{"compound": "B1 lithium fluoride", "system": "at 3 GPa", "method": "DFT (PBEsol)", "electron effective mass [m_0]": 0.92}